Simulation summary

At the r2SCAN+SOC level, PtWZr6 [I4/mmm] (uniaxial [110] strain of -2.4%) shows a DOS within ~0.2 eV of E_F of 1.024 states/eV per atom, an energy difference ΔE with respect to the unstrained lattice of 5.480 meV atom⁻¹ and a uniaxial tensile stress (negative in compression) of -3.533 GPa.
At the SCAN+rVV10 level, MoV2Nb [F-43m] shows a DOS within ~0.2 eV of E_F of 1.302 states/eV per atom and an average Fermi velocity of 4.310 10⁵ m/s.
According to DFT-HSE06, CuS (copper monosulfide) [F-43m] has a DOS within ~0.2 eV of E_F of 0.679 states/eV per atom and an average Fermi velocity of 5.971 10⁵ m/s.
According to r2SCAN+D3(BJ), VMo3Ta2C3 [P3m1] has a DOS within ~0.2 eV of E_F of 0.430 states/eV per atom.
At the DFT-r2SCAN level, Ga3ZnSc3Ge2 [P-62m] shows a DOS within ~0.2 eV of E_F of 0.396 states/eV per atom.
According to HSE06+D3(BJ), SnHf2Se4Te2 [P3m1] (with the lattice vectors of Hf2TiSe4Te2) has a DOS within ~0.2 eV of E_F of 0.127 states/eV per atom.
At the DFT-r2SCAN level, NiNb4 [C2/m] (with the lattice vectors of Nb4Pd) shows a DOS within ~0.2 eV of E_F of 0.990 states/eV per atom.
At the revTPSS level, Be (beryllium) [P63/mmc] (under +3.6% shear between [0001] and [11-20]) shows a DOS within ~0.2 eV of E_F of 0.069 states/eV per atom, a polarization-averaged intraband plasma energy of 5.817 eV, an orientation-averaged ρλ product of 18.62 10⁻¹⁶ Ω m², an energy difference ΔE with respect to the unstrained lattice of 5.561 meV atom⁻¹ and a tangential stress of 6.263 GPa.
At the DFT-r2SCAN level, InPt2Zn [Pmm2] shows a DOS within ~0.2 eV of E_F of 0.254 states/eV per atom and an average Fermi velocity of 11.24 10⁵ m/s.
According to DFT (LDA), C49 hafnium digermanide ((001) in-plane biaxial strain of +1.5%) has a DOS within ~0.2 eV of E_F of 0.294 states/eV per atom.
According to DFT-PBEsol, AlGa2Ir3 [P4/mmm] ((001) in-plane biaxial strain of +1.5%) (remark: doubtful: the average over energy may be far from the value at the Fermi level itself, and can even change the other way) has a DOS within ~0.2 eV of E_F of 0.481 states/eV per atom.
According to DFT-r2SCAN, SnInCu [R-3m] has a DOS within ~0.2 eV of E_F of 0.354 states/eV per atom, a polarization-averaged intraband plasma energy of 7.334 eV, an in-plane Drude plasma frequency of 7.252 eV, a Drude plasma frequency for light polarized along c of 7.496 eV, an orientation-averaged ρλ product of 11.08 10⁻¹⁶ Ω m² and a (ρλ)_ab of 11.19 10⁻¹⁶ Ω m².